First-principles data

According to ωB97X-D3(BJ), the gas-phase protolysis Hf(OH)2Cl2 + H2O → Hf(OH)3Cl + HCl has a length of the newly formed Hf–O bond in the first product of 1.92 angstrom, a Mayer's bond order for the new hafnium-oxygen bond in the first-listed product of 1.04, a Hirshfeld charge q(Hf) in the first product of 0.83 e, a H-Cl bond length in the second product (bond formed by the reaction) of 1.28 angstrom and a Mayer bond order of the new H-Cl bond in the second product of 0.99.

At the B3LYP-D4/C-PCM level, the second intermediate in the aqueous cleavage of the Hf-O bond of Hf(OSiH3)2(OH)-OSiH3 (a cluster model of a silicate of Hf) by HF with H3O⁺ (3 further explicit waters, etchant at 1 mol/L, its parts already together, a path on which the metal first binds the new group; at this point: with the bond whole and a new group other than water on the metal) shows a d(Hf–O) for the bond to the leaving group of 2.247 angstrom, a new Hf–F bond length of 1.978 angstrom and a ∠(new bond, bond to LG) of 168 degrees.

At the ωB97X-D3(BJ) level, the gas-phase TS for protolytic formation of Hf(NH2)4 from Hf(CH3O)(NH2)3 and NH3 with release of CH3OH (on the singlet potential energy surface) shows a distance between the Hf and O atoms of the bond being broken of 2.27 angstrom, a Mayer bond order for the Hf-O bond being cleaved of 0.43, a distance between the H and N atoms of the bond being broken of 1.40 angstrom, a Mayer bond order for the H-N bond being cleaved of 0.37, a distance between the Hf and N atoms of the bond being made of 2.23 angstrom and a Mayer's bond order for the nascent hafnium-nitrogen bond of 0.69.